At the MACE-MPA-0 (machine-learned potential) level, a neutral Se vacancy (next to 1 Bi and 2 In) in a sheet of BiInSe3 (20-atom cell, from the pure elements) shows a ΔEf of 1.50 eV. At the DFT-LDA level, the (010) surface of TiNbO4 (Cmmm) (10.0 Å film) shows an electronic DOS in a window of about ±0.2 eV centered on the Fermi energy of 0.555 states/eV per atom. At the DFT (PBE) level, P substituting for Si (site 2 of 4) in Si (P-1) (1 in 32) shows a calculated ε(lowest unoccupied) − ε(highest occupied) of 0.000 eV. At the PBE+D3 level, Se(I) (2-fold site) in a sheet of TeI (substituted fraction x = 1/16) shows a work function Φ of 5.31 eV.